First-principles data

Q: What does r2SCAN meta-GGA give for Ba,Nb-codoped polar orthorhombic HfO2 (Pca2₁) with 3.12% Ba and 6.25% Nb on the cation sites (fully relaxed, single Hf29Nb2BaO64 SQS)?
A: The one third of the trace of the static dielectric tensor at fixed strain is 24.2, the ε_aa(0) at fixed strain, a being the long axis is 21.2, the strain-clamped static dielectric constant ε_bb is 27.0 and the static relative permittivity ε_r along the polar c-axis at constant strain is 24.3.